First-principles data

formula & space group & functional & remark & result \\
\hline
monoclinic TiIn$_2$Sn & P2/m & DFT (r2SCAN) & - & cohesive energy 3.38 eV/atom; states at Fermi level 0.42 per eV per atom \\
monoclinic Y$_2$Ti$_2$Si$_3$ & P2$_1$/c & DFT (r2SCAN) & - & formation energy -0.81 eV/atom \\
orthorhombic Sc$_7$Ta$_2$Al$_7$ & Fmm2 & DFT (r2SCAN) & - & magnetic moment 0.00 μB/atom \\
orthorhombic ordered K$_{0.75}$Li$_{0.25}$Ge & Pnma & DFT (r2SCAN) & - & formation energy -0.31 eV/atom \\
trigonal NaCuCoSe$_2$ & P3m1 & DFT (r2SCAN) & - & formation energy -0.58 eV/atom \\
tetragonal Ti$_2$VCo$_3$H$_5$ & P4/nmm & DFT (r2SCAN) & the magnetic order is undecided & magnetic moment 0.50 μB/atom \\
ErCrCoSi2 & P4/nmm & DFT (r2SCAN) & 4f moments left out & largest atomic moment 2.74 μB; magnetisation 0.00 T; size of the spin polarisation at Fermi level 0.00 %; lead of parallel spins over the best other order -342 meV per magnetic atom \\
B2 CoGa (221) & Pm$\bar{3}$m & DFT (r2SCAN) & - & surface energy 1.84 J/m2 \\
tetragonal ZrTcO$_4$ & I$\bar{4}$m2 & DFT (r2SCAN) & - & bulk modulus 181 GPa \\
monoclinic SrIr$_5$Ge$_3$ & P2$_1$/m & DFT (r2SCAN) & - & formation energy -0.43 eV/atom \\
triclinic K$_2$NiC$_{25}$N(PF$_6$)F$_4$ & P1 & hybrid DFT (HSE06) & - & calculated band gap 0.00 eV \\
tetragonal MgSnSb$_2$ & P$\bar{4}$m2 & hybrid DFT (HSE06) & - & calculated band gap 0.30 eV \\